Calculated properties

Si substituting for Co at the coincidence interface of B20 CoSi(001) with Ta-terminated WC-type TaN(0001), one antisite atom per 1.54 nm², matched at 8:21 surface cells, rotated by 0°, TaN strained by -0.5% and -1.5% by DFT-PBEsol (remark: the same calculation in r2SCAN missed its lab check; an idealized interface, with no sites tried inside the TaN; the interface was relaxed in a higher electronic state; the conductor would break within itself first) -> antisite-induced change in W_sep per atom, Rice–Wang thermodynamic model, antisite on the TaN fracture surface (negative if embrittling) -0.92 eV
substitutional Si on a Ti site at the C54 TiSi2(001)/N-terminated TiN(111) coincidence interface, one antisite atom per 1.38 nm², matched at 7:19 surface cells, rotated by 4.2°, TiN strained by -3.1% and -3.6%, with a the shortest axis and c the longest by DFT-PBEsol (remark: the same calculation in r2SCAN missed its lab check; an idealized interface, with no sites tried inside the TiN; may depend strongly on the coverage; the fracture surfaces are metastable; the conductor would break within itself first) -> antisite-induced change in W_sep per atom, Rice–Wang thermodynamic model, antisite on the TiSi2 fracture surface (negative if embrittling) -2.14 eV
Si substituted for Mo at the coincidence heterointerface between (110)-oriented tetragonal MoSi2 and (0001)-oriented β-Si3N4, one antisite atom per 0.53 nm², matched at 3:1 surface cells, rotated by 29.9°, Si3N4 strained by 3.1% and 2.8% by RPBE (remark: the same calculation in r2SCAN missed its lab check; an idealized interface, with no sites tried inside the Si3N4; the two sides sheared, so it depends on the coverage; the fracture surfaces are metastable; includes a transfer of charge that parted faces wouldn't have) -> antisite-induced change in W_sep per atom, Rice–Wang thermodynamic model, antisite on the Si3N4 fracture surface (negative if embrittling) -0.16 eV